First-principles data

With OFR2, we obtain for a neutral vacant Mo site (Va_Mo) (site 2 of 2) in Mo3W5 (#123) (32-atom simulation cell, Mo-rich chemical potentials) (remark: doubtful: it includes the strain energy of another functional's geometry) an E_f of 3.7 eV. With PBEsol, we obtain for a neutral vacant Ni site (Va_Ni) in InNiZrLi (#216) (relative to the pure elements, supercell of 32 atoms) an E_f of 2.6 eV. With PBEsol, we obtain for a neutral vacant Cu site (Va_Cu) in CuIrSc2 (#225) (relative to the pure elements, supercell of 32 atoms) an E_f of 0.5 eV. Calculations on neutral Au on the Na site (Au_Na) (6-fold site) in Sn3AuNa2 (#194) (relative to the pure elements, supercell of 24 atoms) with mBEEF (remark: doubtful: it includes the strain energy of another functional's geometry) yield an E_f of 1.4 eV. Calculations on a neutral Sb vacancy (site 2 of 3) in Ca2Ni3AgSb4 (P-4m2) (30-atom cell, from the pure elements) with r2SCAN yield an E_f of 1.2 eV. Calculations on neutral Pd on the Ti site (Pd_Ti) in PdTi2Si2 (#127) (relative to the pure elements, supercell of 30 atoms) with HSE06 (remark: doubtful: it includes the strain energy of another functional's geometry) yield an E_f of 1.0 eV. With SOGGA, we obtain for a neutral Se interstitial in Hf3TiSe8 (R-3m) (24-atom cell, from the pure elements) (remark: doubtful: it includes the strain energy of another functional's geometry) an E_f of 0.9 eV. Calculations on a neutral Nb vacancy in Nb2Rh3Zn (P4/mmm) (24-atom cell, from the pure elements) with PET-OMAD-S (machine-learned potential) yield an E_f of 2.2 eV.